First-principles data

1. P4mm BaTiO3(110) on Pca21 HfO2(110): r²SCAN+rVV10 with HSE06 band edges valence-band edge of BaTiO3 above that of HfO2 0.21 eV, conduction-band edge of BaTiO3 above that of HfO2 -2.55 eV